We ran r²SCAN+rVV10 on K2CrS4 [No. 62] and found that its formation energy from the elements is -0.98 eV per atom.